First-principles data

| Compound | Symmetry | Case | Functional | Remark | no-phonon line energy for electron trapping by the defect in charge state -1 [eV] | Relaxation energy for electron capture in charge state -1 [eV] | Average phonon energy for electron capture in charge state -1 [meV] | Lower limit of the Huang-Rhys parameter for electron capture at q = -1 | Classical electron capture barrier ΔEb (initial charge -1) [eV] |
|---|---|---|---|---|---|---|---|---|---|
| bixbyite In2O3 | Ia-3 | Na on In's site, site 24d at 0.28 0 0.25 | r2SCAN with HSE06 band edges | further charges may be stable | 1.01 | 0.85 | 45 | 18.9 | 0.01 |